Simulation summary

We ran HSE06 on Li3H3ICl2Br3 (Cm) (remark: doubtful: it includes the strain energy of another functional's geometry) and found that its energy of mixing from LiHClBr and LiHIBr in the Cm structure is 3.776 meV/atom.